Q: What does DFT-r2SCAN give for the (100) surface of Hf2WTiO8 (Imm2) (10.0 Å film) (remark: doubtful)?
A: The spin polarisation near the Fermi level is 100 % and the largest spin moment on one atom is 0.886 μB.

Q: What does DFT-HSE06 give for a slab cut parallel to the (110) plane of LaCN₂F (slab thickness of about 13 Å, indexed in the ordered cell, F atoms nearest the surface replaced with Cl)?
A: The electron affinity is 2.82 eV.

Q: What does DFT-HSE06 give for a neutral oxygen vacancy defect in SnGeSiO₆ (P312) (27-site supercell, all Δμ = 0 relative to the elemental phases) (remark: doubtful: it includes the strain energy of another functional's geometry)?
A: The formation energy is 4.91 eV.

Task: estimate the DFT-HSE06 result for the Fe₃As (0001) surface (P6₃/mmc) (slab thickness = 6.3 Å) (remark: doubtful: it includes the strain energy of another functional's geometry).
Answer: surface energy 1.08 J/m2

Q: What does WC give for the HfPo (11-20) surface (P6₃/mmc) (slab thickness = 5.6 Å)?
A: The density of states within about 0.4 eV of the Fermi level is 0.711 states/eV per atom.

Q: What does r²SCAN+rVV10 give for the Al₃MnZr₃Si₂ (10-10) surface (P-62m) (slab thickness = 17.0 Å)?
A: The surface energy is 1.89 J/m2.

Q: What does DFT-HSE06 give for Al₂Ga₄N₃As₂P (R3)?
A: The density of states within about 0.4 eV of the Fermi level is 0.058 states/eV per atom.

Q: What does DFT-PBEsol give for a neutral gallium vacancy defect (site 3 of 5) in AlGa₇Sb₈ (Pmm2) (32-site supercell, all Δμ = 0 relative to the elemental phases)?
A: The formation energy is 1.93 eV.

Task: estimate the DFT-r2SCAN result for a neutral barium vacancy defect in SnPd₄BaP₂ (P4/mmm) (32-atom supercell).
Answer: density of states within about 0.4 eV of the Fermi level 0.554 states/eV per atom

Task: estimate the DFT-PBEsol result for Pb₄STeSe₂ (P4/mmm).
Answer: energy of mixing from Pb4STe3 and Pb4SSe3 in the P4/mmm structure 10.24 meV/atom

Q: What does DFT-PBEsol give for niobium-site bismuth in cubic double perovskite NbAlSr₂O₆ (substituted fraction x = 1/4)?
A: The calculated widest gap near the Fermi level is 2.244 eV and the calculated gap between filled and empty levels is 2.244 eV.

Q: What does PET-MAD-S 1.6 (machine-learned potential) give for a neutral yttrium vacancy defect (next to 3 C) in Y₆C₂N (C2/m) (36-site supercell, all Δμ = 0 relative to the elemental phases)?
A: The formation energy is 2.93 eV.

Task: estimate the rVV10 result for TiHf₂Te₉ (P-1).
Answer: volume 29.7 Å³/atom

Q: What does DFT-HSE06 give for the VTiO₄ (100) surface (Pmma) (slab thickness = 3.8 Å)?
A: The net magnetic moment is 0.17 μB/atom.

Task: estimate the DFT (LDA) result for the chalcopyrite InAgSe₂ (110) surface (slab thickness = 10.7 Å).
Answer: electron affinity 4.96 eV

Task: estimate the mBEEF result for FeTiO₄ (I-4m2).
Answer: density of states within about 0.4 eV of the Fermi level 0.166 states/eV per atom, spin polarisation near the Fermi level 38.72 % and largest spin moment on one atom 3.455 μB

Q: What does DFT-HSE06 give for the (110) surface of Ru4Pt3 (I4/mmm) (9.5 Å film)?
A: The work function is 5.18 eV.

Task: estimate the r²SCAN+D3(BJ) result for Sn₂Li₆SiF₁₈ (P3).
Answer: mean electron effective mass 0.97 m_e

Task: estimate the r²SCAN+SOC result for the (110) surface of TaNbWRu (F-43m) (4.5 Å film).
Answer: work function 4.43 eV

Task: estimate the optB88-vdW result for SnGeSi6 (P3m1).
Answer: calculated gap between filled and empty levels 0.000 eV

Q: What does DFT-PBEsol give for sulfur-site selenium (site 3 of 3) in Hg₂CdS₃ (Cc) (substituted fraction x = 1/18)?
A: The calculated gap between filled and empty levels is 0.000 eV.

Q: What does DFT-HSE06 give for germanium-site vanadium (site 2 of 2) in α-Ge₃N₄ (substituted fraction x = 1/12)?
A: The calculated gap between filled and empty levels is 2.296 eV, the net spin moment of the cell is 1 μB and the largest spin moment on one atom is 0.819 μB.

Task: estimate the DFT-r2SCAN result for Sr2MnTe2F2 (P-4m2).
Answer: lattice constant a 4.253 Å and lattice constant c 9.518 Å

Q: What does optB86b-vdW+SOC give for the InRh₂Pu₂ (100) surface (P4/mbm) (slab thickness = 3.7 Å) (remark: doubtful: it includes the strain energy of another functional's geometry)?
A: The surface energy is 1.57 J/m2.

Task: estimate the rVV10 result for a freestanding sheet of NiMn₂O₈ (P-3) (1L).
Answer: electron affinity 7.35 eV

Task: estimate the DFT-HSE06 result for the SnNi₂Nb (110) surface (Fm-3m) (slab thickness = 6.5 Å).
Answer: work function 4.70 eV

In experiments on CdSiP2 (I-42d), the Debye temperature is 282 K (chalcopyrite).
Q: What does SevenNet-0 (machine-learned potential) give for CdSiP₂ chalcopyrite?
A: The elastic constant C44 is 31.69 GPa, the Poisson's ratio (Hill average) is 0.344, the longitudinal speed of sound in a polycrystal is 5.094 km/s, the transverse speed of sound in a polycrystal is 2.484 km/s and the elastic Debye temperature is 298.0 K.

Q: What does DFT-HSE06 give for ruthenium-site manganese in RuCrTa₆ (I4/mmm) (substituted fraction x = 1/4) (remark: doubtful: it includes the strain energy of another functional's geometry)?
A: The substitution energy is 2.67 eV.

Task: estimate the DFT-r2SCAN result for the (100) surface of Hf2PdCu2 (P4/mbm) (6.8 Å film).
Answer: mean distance to the nearest neighbour 2.565 Å, distance between the film's outermost nuclei 5.351 Å and shortest distance between two atoms 2.474 Å

Task: estimate the rev-vdW-DF2 result for a freestanding sheet of SrO₄Cl₂ (Ccce) (1L).
Answer: hole mass (harmonic mean over directions) 3.283 m_e

Task: estimate the SCAN+rVV10 result for CuMgP (P6₃mc).
Answer: calculated band gap 0.62 eV

Task: estimate the DFT-r2SCAN result for the (10-10) surface of CrNi5 (P-62m) (3.7 Å film).
Answer: net magnetic moment 1.18 μB/atom